[transition-state theory on rev-vdW-DF2//r²SCAN+rVV10] pristine TiN(100), reaction [C2H3O2]* + Ru(C6H6)(chd) → [C2H3O2]Ru(C6H6)* + chd (Ru(C6H6)(chd) = (benzene)(1,3-cyclohexadiene)ruthenium) at a full inhibitor layer of acetic acid (bound by AcOH → C2H3O2* + ½ H2; 5.6 per nm²), 10 Pa gas pressure, 1.78 nm² cell (remark: not checked against measurements; a spectator ligand has slipped on or left its metal; with estimated vibrations): Arrhenius activation energy of desorption of the gaseous product (250 °C) = 0.38 eV, log10 of the rate constant of desorption of the gaseous product in s⁻¹ (250 °C) = 12.2
[HISS] low quartz (O₂Si), gold interstitial defect (Auᵢ), total magnetization (μB): 1 for q = 0, 0 for q = -1, metastable minimum for q = -1 (remark: one charge is never the lowest (negative U)): mass-weighted displacement ΔQ between the charge states (0/-1) = 3.28 amu^½ Å, largest displacement of an atom between the charge states (0/-1) = 0.26 Å
[harmonic transition-state theory on optB88-vdW//rev-vdW-DF2] adsorbed Ta(CH₃)₃Cl₂ + adsorbed H → adsorbed Ta(CH₃)₂Cl₂ + adsorbed CH₄ on Al-terminated Al₃Ta(110) (remark: the same calculation in rev-vdW-DF2 missed its lab check on barriers): log10 of the backward rate constant in s⁻¹ (300 °C, per site at unit coverages) = -11.1
[ωB97X-D3(BJ)] gaseous Ti(SH)4⁻, doublet, anion of: tetrakis(sulfanyl)titanium: zero-point energy = 0.973 eV
[r²SCAN+rVV10//rev-vdW-DF2] CH₂NH* → CH₂N* + H* on Al/Co-terminated CoAl(110) (remark: the same calculation in rev-vdW-DF2 missed its lab check; the slab's lower magnetic state isn't used): activation barrier from the adsorbed reactant = 0.76 eV, energy of the transition state relative to the gas-phase reactant = -1.62 eV
[r2SCAN meta-GGA] glassy Ga₂O₃, Ga atom (bonded to 5 O at 1.87 to 2.16 Å), pristine structure from quench run 1 (remark: such values missed their lab check; a learned potential made the glass; the sign means little, as η is near 1): quadrupole coupling C_Q of ⁷¹Ga = 17.4 MHz, field-gradient asymmetry η = 0.95
[r²SCAN+rVV10] magnesium-doped HfO₂ in the polar Pca2_1 phase, Mg on 6.25% of cation sites with compensating V_O on 3.12% of O sites, σ = 0, single SQS configuration, Hf₃₀Mg₂O₆₂: effective coordination number of Mg = 5.2, mean bond length of Mg = 2.077 Å, effective coordination number of Hf = 6.6, mean bond length of Hf = 2.125 Å, effective coordination number of O = 3.4, mean bond length of O = 2.122 Å
[ωB97M-V//ωB97X-D3(BJ)] gaseous Te(vinyl)Cl, name: chloro(vinyl)tellurium: change in the cation's energy on relaxing from the neutral's geometry = -0.05 eV, change in the anion's energy on relaxing from the neutral's geometry = -1.07 eV
[r²SCAN+rVV10] slab model of the monoclinic ZrO₂ (1̄11) surface (P21/c, free-standing, 5 cation layers), surface peroxide formed by adding 1 O to each face of the 44 Å² cell (remark: not checked against measurements): mean bond length of O bound to 2 cations (at the surface) = 1.98 Å, mean Bader charge of O bound to 2 cations (at the surface) = -1.20 e, mean bond length of O bound to 3 cations (at the surface) = 2.11 Å, mean Bader charge of O bound to 3 cations (at the surface) = -1.32 e, mean bond length of O bound to 4 cations (at the surface) = 2.22 Å, mean Bader charge of O bound to 4 cations (at the surface) = -1.36 e
[LAK on r²SCAN geometries] amorphous In-Ga-Zn-O (In:Ga:Zn = 1:2:1), Ga atom (bonded to 4 O; 3.39 Å from the defect) at interstitial H (charge -1; as H on metal; nearest metals Ga at 1.7 Å, Zn at 1.7 Å, Ga at 2.5 Å, Zn at 2.7 Å and Ga at 3.0 Å) (remark: such values missed their lab check; a learned potential made the glass; usually not the lowest form at this charge; includes a lasting rearrangement of the glass): quadrupole coupling C_Q of ⁷¹Ga = -11.9 MHz
[HSE06 hybrid DFT] 2H-WS2 (P63/mmc), Sn on W's site, with the pure elements as reservoirs (remark: a lower state may be missing; a hybrid suits this metal reservoir poorly; not checked against measurements): formation energy with Fermi level at valence band top (charge 0) = 5.61 eV
[DFT (PBEsol)] Sc-substituted wurtzite AlN (16.7% cation-site substitution), (0001) layer biaxially strained by -2%, one quasi-random Al₄₀Sc₈N₄₈ structure, one polar domain (remark: not checked against measurements): piezoelectric constant e33 = 1.51 C/m², piezoelectric constant e31 = -0.77 C/m², piezoelectric constant e15 = -0.45 C/m², piezoelectric constant e31,f of a clamped film = -1.38 C/m²
[DFT (PBEsol)] Si segregant at the coincidence interface between Ir(111) and β-Si₃N₄(0001), A = 1.60 nm² per solute, coincidence lattice of 25:3 surface meshes, azimuthal rotation 30°, Si₃N₄ strained by 3.2% and 3.2% (remark: the same calculation in r2SCAN missed its lab check; an idealized interface, with no sites tried inside the Si3N4): Rice-Wang change in the work of separation per solute atom (negative if embrittling) (solute on the Ir fracture surface) = 0.19 eV
[r²SCAN+rVV10] clean (111) surface of platinum, surface Pt atom (bonded to 9 Pt, and to Ru of the adsorbate; 0.2 Å above the adsorbate-free surface's top heavy atom) beside the adsorbed product of the step RuCp2 → C10H9Ru* + H* (RuCp2 dissociates at a C-H bond of a ring), surface concentration Γ = 0.94 nm⁻² (remark: the program warned about the relaxation's electronic state; the product may have lower forms): shortest bond length Pt-Pt = 2.77 Å, longest bond length Pt-Pt = 2.94 Å, bond length Pt-Ru (to the adsorbate) = 3.03 Å
[r²SCAN+rVV10] polar Pca2₁ phase of HfO₂ with 6.25 cat.% La and 6.25 cat.% Nb, zero stress, one Hf₂₈La₂Nb₂O₆₄ SQS supercell, coherent switching path through the t-phase (remark: the tetragonal structure is distorted): mean travel of the anions relative to the cations = 0.563 Å, effective charge of an anion over its travel = -1.96 e
[a collision-limit estimate on ωB97M-V//PBE0-D3(BJ)] the gas-phase reaction MgBr → Mg + Br (remark: not checked against measurements): log10 of an upper bound on the high-pressure rate constant in s⁻¹ (200 °C) = -11.7, log10 of an upper bound on the high-pressure rate constant in s⁻¹ (300 °C) = -7.2, log10 of an upper bound on the high-pressure rate constant in s⁻¹ (400 °C) = -4.1
[r²SCAN-D4//ωB97X-D3(BJ)] gas-phase dissociative electron attachment e⁻ + Nb(NtBu)H3 → Nb(NtBu)H2⁻ + H (remark: not checked against measurements): thermochemical threshold energy at 0 K = 1.95 eV
[HSE06-D3(BJ)//r²SCAN+rVV10] bare (100)-oriented Si₀.₅Ge₀.₅ surface reconstructed into a p(2×2) pattern of tilted dimers, PCl3 adsorbed, simulation cell cross-section 1.22 nm² (remark: not checked against measurements; one random arrangement of the alloy): molecular adsorption energy (negative if bound) = -1.28 eV
[HSE06-D3(BJ)//r²SCAN+rVV10] Si(110) surface with each topmost Si atom bonded to one H atom, etch step (*Si)(*SiH)SiH2 + H(g) → (*SiH)SiH3 + *Si• (H• breaking the Si-Si back bond; once the site has reacted with 1 H2), supercell cross-section 1.25 nm² (remark: not checked against measurements): reaction energy (from the separated reactants to the product) = -1.37 eV
[ωB97M-V/C-PCM//B3LYP-D4] aqueous-phase F⁻ attack that cleaves the Si–N bond of the SiN_x model cluster Si(NH₂)₂F-NHSiH₃, explicit solvation by 4 further H2O, 1 mol dm⁻³ etchant, by an associative mechanism (remark: this method missed its lab check): Gibbs energy of the third intermediate relative to the separated reactants (adduct, 25 °C) = 28.4 kJ/mol, Gibbs energy of the fourth intermediate relative to the separated reactants (adduct, 25 °C) = 49.3 kJ/mol, Gibbs energy of the fifth transition state relative to the separated reactants (Si-N breaks, 25 °C) = 59.0 kJ/mol, Gibbs energy of the product complex relative to the separated reactants (25 °C) = -18.8 kJ/mol
[rev-vdW-DF2] CH₂CCHC_ads on rhodium (111) (remark: this method missed its lab check): formation energy (against CH4(g) and H2(g)) = 3.84 eV
[HISS] N_O near the interface of an a-SiO₂ layer on a-InGaZnO₄ (model #2), 1.8 Å deep in a-SiO₂, measured from interface 1 (remark: one site in one model; one charge is only metastable; includes a wider rearrangement of the stack; the same calculation in HSE06 missed its lab check): transition level above valence band of amorphous InGaZnO4 (+3/+2) = -0.04 eV
[RPBE//rev-vdW-DF2] nickel silicide (NiSi) (Pnma, No. 62), (111) facet, outer planes as cut: Ni/Si/Ni/Si at depths of 0.0/0.7/1.0/1.1 Å, axes: 5.2 × 3.4 × 5.6 Å (remark: not checked against measurements): work function = 4.57 eV; vs experiment: NiSi (Pnma): work function = 4.82 eV
[transition-state theory on ωB97M-V//PBE0-D3(BJ)] gas-phase reaction Si(OMe)4 + HF → SiF(OMe)3 + MeOH (remark: not checked against measurements; the barrier from the reactants' complex may be much higher): log10 of the rate per molecule in s⁻¹ under 100 Pa of the co-reactant (200 °C) = -3.4, log10 of the rate per molecule in s⁻¹ under 100 Pa of the co-reactant (300 °C) = -2.3, log10 of the rate per molecule in s⁻¹ under 100 Pa of the co-reactant (400 °C) = -1.6
[LAK] Li₂MgPb intermetallic (Fm3̄m, No. 225), r2SCAN-optimized geometry: product ρλ of resistivity and mean free path (constant mean free path) = 17.7 ×10⁻¹⁶ Ω m²
[a mean-field microkinetic model on r²SCAN+rVV10//rev-vdW-DF2 (worse than guessing on published processes)] thermal ALD of Ni2Si on Ni-terminated δ-Ni2Si(100) (axes b < a < c) from Ni(iPr-amd)2, then Si2Cl6, then H2, doses: 10 Pa for 2 s then 100 Pa for 10 s then 100 Pa for 10 s, with 5 s purges, iPr-amd: N,N'-diisopropylacetamidinate (remark: this model missed its lab check; growth from the precursor alone may be false; the model has no sink for the precursor's carbon, so any that stays limits growth; unlimited, CVD-like growth from an endless supply of gas, off the film's composition, with solid C favoured; the precursor alone deposits more if its residues can form a compound): net Ni growth per cycle (400 °C) = 17 atoms/nm², net Si growth per cycle (400 °C) = 2.2 atoms/nm²
[scalar-relativistic LDA] an isolated pair of neutral N and Sr atoms, lowest electronic state found, head-on collision, by centre-of-mass energy (remark: not checked against measurements): distance of closest approach (at 1000 eV) = 0.4103 Å, distance of closest approach (at 3000 eV) = 0.2629 Å
[optB88-vdW//rev-vdW-DF2] an adlayer of CN on Si-terminated tetragonal MoSi2(112), 1.24 nm² cell (remark: not checked against measurements; the surface itself rearranges; at best metastable in rev-vdW-DF2; may be far too high, as forms that rebuild the surface were set aside): mean formation energy per adsorbate (14.5 per nm², against CH4(g), NH3(g) and H2(g)) = 2.69 eV
[B3LYP-D4/C-PCM] the first intermediate in the aqueous cleavage of the Si-Sn bond of SiF3-SnH3 (a cluster model of SiGeSn) by F⁻, 3 further explicit waters, etchant at 1 mol/L, associative path; at this point: adduct: Si-Sn distance (bond to the leaving group) = 2.584 Å
[HSE06 hybrid DFT] wurtzite GaN, rhenium substitutional on gallium (Re_Ga), most stable geometry for each charge state (remark: not checked against measurements): relaxation volume (charge +1, Fermi level at the valence band top) = 4.2 Å³, relaxation volume (charge +1, Fermi level at the conduction band bottom) = 10.3 Å³, slope of the formation energy with tensile biaxial strain in the (001) plane (charge +1, Fermi level at the valence band top) = -139 meV/%, slope of the formation energy with tensile strain under uniaxial stress along [100] (charge +1, Fermi level at the valence band top, minimum over orientations) = -56 meV/%, slope of the formation energy with tensile strain under uniaxial stress along [100] (charge +1, Fermi level at the valence band top, maximum over orientations) = -43 meV/%
[RPBE//rev-vdW-DF2] reaction 1/2 [Al(N(CH3)2)3]2(g) + 1/3 [CuI]3(g) → Cu(s) + Al(N(CH3)2)2I(g) + CH3NCH2(g) + 1/2 H2(g) (remark: this method missed its lab check, putting depositions too far uphill): electronic reaction energy = 0.95 eV, reaction free energy with each gas at 1 bar (200 °C) = -0.58 eV, reaction free energy with each gas at 1 bar (300 °C) = -0.85 eV, reaction free energy with each gas at 1 bar (400 °C) = -1.13 eV
[r2SCAN meta-GGA] amorphous In-Ga-Zn-O (In:Ga:Zn = 4:1:1), Zn atom (bonded to 5 O; 3.77 Å from the defect) at an O vacancy holding one H (charge -1; as H on metal; the missing O was bonded to 3 In and 1 Zn; nearest metals Ga at 1.7 Å, In at 1.7 Å, In at 2.5 Å, In at 2.9 Å and Zn at 3.2 Å) (remark: not checked against measurements; a learned potential made the glass; metals trap two of the electrons, and in HSE06 such forms are almost never as stable as charge +1; without the cell's charged background, about 0.2 eV higher per unit of positive charge; with the core hole its sign may differ): initial-state Zn 1s binding-energy shift (relative to its element's mean in the defect-free film) = -0.28 eV, initial-state Zn 1s binding-energy shift (relative to the same atom without the defect) = -0.04 eV